DFT results

Q: What does B3LYP-D4/C-PCM with no outer waters give for the monocation [Zn(C3H4N2)(OH)(H2O)3]⁺ in water solution (trigonal bipyramidal, singlet, ligand bound by 1 ring N, protonated at ring N; ligand, in any protonation state: pyrazole)?
A: The Zn–N(ring) bond length is 2.027 Å, the Zn–OH bond length is 1.907 Å, the shortest Zn–O(water) distance is 2.114 Å and the longest Zn–O(aqua) distance is 2.292 Å.

Task: estimate the r²SCAN+rVV10 result for a cluster of 2 Ti atoms on the bare TaC(100) surface (lowest-energy 2D structure, lying flat).
Answer: d_min(Ti-Ti) in the cluster 2.48 Å, shortest interatomic distance to C in the surface 1.99 Å, net Bader charge of the cluster 1.25 e, net Hirshfeld spin moment of the cluster 2.0 Bohr magnetons and energy to detach the cluster from the support with its shape held frozen (positive if bound) 6.55 eV

Q: What does ωB97X-D3(BJ) give for gaseous IrI2⁺ (triplet, cation of: iridium diiodide) (remark: a ground state's spin is unsure)?
A: The distance from the iridium centre to a ligand iodine atom is 2.397 Å and the θ_I-Ir-I is 97 deg.

Q: What does r²SCAN+rVV10 give for HfCl4 adsorbed on bare Si(100), with buckled dimers (p(2×2)) (coverage 0.85 per nm², intact) (remark: at best metastable, as a reacted form is lower in r2SCAN+rVV10)?
A: The shortest bond from adsorbate Hf to surface Si is 2.99 Å, the shortest bond from adsorbate Cl to surface Si is 2.28 Å and the largest adsorption-induced change in Hf-Cl bond length is 0.239 Å.

Q: What does harmonic transition-state theory on r²SCAN+rVV10//rev-vdW-DF2 give for BH3(a) → BH2(a) + H(a) on the Ru(0001) surface with a preadsorbed fluorine density of 11.8 atoms/nm² (supercell area of 1.02 nm²) (remark: the same calculation in rev-vdW-DF2 missed its lab check on clean surfaces' barriers; the barrier may be too high, as the path starts above the reactants' lowest state)?
A: The log10(k_1/s⁻¹), forward step, T = 200 °C is 4.8, the log10(k_1/s⁻¹), forward step, T = 300 °C is 6.4, the log10(k_1/s⁻¹), forward step, T = 400 °C is 7.5 and the log10(k_rev/s⁻¹) at 300 °C, per site at unit coverages is 10.7.

Task: estimate the PBEsol result for Y-doped wurtzite AlN with Y on 16.7% of cation sites ((0001) film, biaxial strain ε = -3%, one Al40Y8N48 quasirandom cell, lowest-lying unconstrained +P to −P path found, 48 f.u.) (remark: not checked against measurements).
Answer: ferroelectric switching barrier 63.7 meV per formula unit

Task: estimate the harmonic transition-state theory on r²SCAN+rVV10//rev-vdW-DF2 result for the reaction MoH2Cp2* → MoH2(cyclo[CCHCHCHCH])(Cp)* + H* on Si-terminated Mo5Si3(110) (remark: the same calculation in rev-vdW-DF2 missed its lab check on barriers; the saddle has no imaginary mode on a rigid slab).
Answer: log10(k_1/s⁻¹), forward step, T = 200 °C 5.1, log10(k_1/s⁻¹), forward step, T = 300 °C 6.4, log10(k_1/s⁻¹), forward step, T = 400 °C 7.3, log10(k_rev/s⁻¹) at 300 °C, per site at unit coverages -2.2 and base-10 logarithm of the reactive sticking coefficient at 300 °C 0.0

Q: What does LAK ΔSCF on r²SCAN geometries give for an O atom (neighbours Ga at 1.81 Å (which has 4 O), Zn at 1.99 Å (4 O), Zn at 2.05 Å (4 O), Zn at 2.06 Å (3 O); 2.8 Å from the defect) at an O vacancy holding one H (charge +1; as H on metal; the missing O was bonded to 1 Ga and 2 Zn; nearest metals Ga at 1.9 Å, Zn at 2.1 Å, Zn at 2.2 Å, Zn at 3.0 Å and Ga at 3.0 Å) in InGaZnO4 (amorphous, low density, 5.24 g/cm³) (remark: not checked against measurements; a learned potential made the glass; includes a lasting rearrangement of the glass; without the cell's charged background, about 0.2 eV higher per unit of positive charge)?
A: The ΔBE(O 1s) relative to the O mean in the defect-free film is 0.92 eV.

Q: What does r²SCAN+rVV10 give for the band of the O-H stretch of hydrogen-bonded OH bonded to Si (one mode per cell) at the reacting site after the step O-H* + Ru(EtCp)(dmpd) → O-Ru(EtCp)* + Hdmpd (dmpd = 2,4-dimethylpentadienyl) on α-cristobalite SiO2(101) surface with 4.9 single silanol groups per nm² (1.6 nm² surface cell) (remark: the product may have lower forms)?
A: The average length of the stretching bonds is 0.978 Å, the longitudinal Cartesian force constant between the bonded atoms is 42.9 eV/Å² and the hydrogen-bonding distance r(H···O) is 2.04 Å.

Q: What does r²SCAN with spin–orbit coupling give for Lu1 Ni1 Sn1 (Pnma, no. 62) (r2SCAN-relaxed structure, b < a < c)?
A: The Sharvin conductance per unit area through the (001) plane is 0.338 ×10¹⁵ S/m², the Sharvin conductance per unit area through the (100) plane is 0.402 ×10¹⁵ S/m², the Sharvin conductance per unit area through the (010) plane is 0.542 ×10¹⁵ S/m², the Sharvin conductance per unit area through the (110) plane is 0.501 ×10¹⁵ S/m², the Sharvin conductance per unit area through the (101) plane is 0.380 ×10¹⁵ S/m² and the Sharvin conductance per unit area through the (011) plane is 0.505 ×10¹⁵ S/m².

Task: estimate the transition-state theory on rev-vdW-DF2//r²SCAN+rVV10 result for the reaction O-H* + HfCpCl3 → O-Hf(C5H5)Cl2* + HCl (HfCpCl3 = trichloro(cyclopentadienyl)hafnium) at a full inhibitor layer of (dimethylamino)trimethylsilane (bound by SiMe3(NMe2) + H* → SiC3H9* + C2H7N; 2.5 per nm²) on a-HfO2 (6.7 OH/nm²) (1.19 nm² supercell, gas pressure 10 Pa) (remark: not checked against measurements; from a constrained structure, not a true saddle; one patch of a glass that a learned potential made; with estimated vibrations).
Answer: log10 k_fwd (k_fwd in s⁻¹, adsorbed reactant) at 250 °C -3.8

Q: What does transition-state theory on RPBE//r²SCAN+rVV10 give for the etch step Cl2(g) → Cl (near the surface, with no covalent bond to it) + Cl (on a further Si), with none of the surface's bonds parted (the first reaction of Cl2 near the Si-Si back bond of (*Si)SiCl3; once the site has reacted with 2 Cl2) on Si0.5Ge0.5(100)-(2×1) with one Cl per dimer atom (1.22 nm² supercell) (remark: r2SCAN+rVV10 missed its lab check on barriers; a higher saddle may lie on the way; a lower path may exist; another bond may react more easily; includes the strain of a crowded layer; one random arrangement of the alloy)?
A: The log10 of the rate per empty site in s⁻¹ for gas-phase reactant at 1 Torr crossing the barrier at 25 °C is -29.8, the log10 of the rate per empty site in s⁻¹ for gas-phase reactant at 1 Torr crossing the barrier at 250 °C is -16.0 and the log10 of the rate per empty site in s⁻¹ for gas-phase reactant at 1 Torr crossing the barrier at 600 °C is -8.5.

Task: estimate the harmonic transition-state theory on rev-vdW-DF2 result for the elementary step MoI4* + SiH3* → MoI3* + SiH3I* on Si-terminated Mo3Si(110) (remark: this method missed its lab check on barriers; a lower minimum lies just before the saddle; only an estimate, as no saddle converged).
Answer: log₁₀(k_1/s⁻¹), forward step, per site with θ = 1 for each adsorbed reactant, T = 200 °C 1.4, log₁₀(k_1/s⁻¹), forward step, per site with θ = 1 for each adsorbed reactant, T = 300 °C 3.5 and log₁₀(k_1/s⁻¹), forward step, per site with θ = 1 for each adsorbed reactant, T = 400 °C 4.9

Task: estimate the ωB97M-V//ωB97X-D3(BJ) result for the gas-phase dissociative electron attachment e⁻ + SiMe3(NEt2) → SiMe3⁻ + NEt2 (remark: not checked against measurements).
Answer: thermodynamic threshold energy at 0 K 3.18 eV

Q: What does r²SCAN+rVV10 give for the (10-10)-oriented 180° domain wall in BeO with the wurtzite structure (IDB* model of the zigzag inversion domain boundary, ε_11 = ε_22 = +4% (3 = polar axis)) (remark: not checked against measurements; small changes of the gap are unreliable)?
A: The computed E_g (of a single domain, on the supercell's k-mesh) is 7.67 eV, the computed E_g (with the walls, on the supercell's k-mesh) is 7.58 eV, the valence band maximum referenced to the monodomain VBM is 0.05 eV and the ΔE_c relative to a single domain is -0.04 eV.

Task: estimate the r2SCAN result for Zr(Si) in 4H-SiC (4H phase, silicon k position, uncharged).
Answer: Zr–C distance to the 3 nearest C neighbors 2.10 Å, stretching force constant between zirconium and each of its 3 nearest carbon atoms 13.9 eV/Å², interatomic distance r(Zr–C) to the 4th closest C atom 2.14 Å and Zr–C stretching force constant for the 4th nearest C atom 12.2 eV/Å²